Calculated properties

Within optB88-vdW//rev-vdW-DF2, MoF3* → MoF2* + F* on Mo(111) (remark: this method puts whole depositions too far uphill) is found to have a ΔEr (each adsorbed species calculated separately) of -0.01 eV.